First-principles data

compound  symmetry  system  method  remark  result
RbScO$_{2}$  P6$_{3}$/mmc  +2% strain applied along the [1$\bar{1}$00] axis  PBEsol  -  low-frequency dielectric constant 19.8
NbNiSi  I4/mmm  -  HSE06  -  theoretical bandgap 0.00 eV
AgGa3As2Se2  P-4m2  -  r2SCAN  -  mean atomic volume 23.9 Å3/atom
SrHN  I4mm  -  r2SCAN  without LO-TO splitting  ω$_{max}$(Γ) 3324 1/cm